r2SCAN+rVV10 predicts that a shorted capacitor of polar (Pca21) Hf0.5Zr0.5O2 (001) between Si-ended CoSi2(001) electrodes (8 cation planes thick, ordered alloy, fluorite-type CoSi2 strained to fit the film, abrupt single-domain model, polarization counted from cubic fluorite, with 1/2 N added for each outermost cation at its top interface, polarized toward the top interface, at the interface that the polarization points away from) (remark: not checked against measurements; the electrode is strained by up to 5.1%) has a density of atomic contacts across the interface between film-side Hf and electrode-side Si of 11.4 per nm², a min. contact length (film Hf to electrode Si) of 3.20 Å and a ⟨d⟩ of Hf(film)–Si(electrode) contacts of 3.31 Å.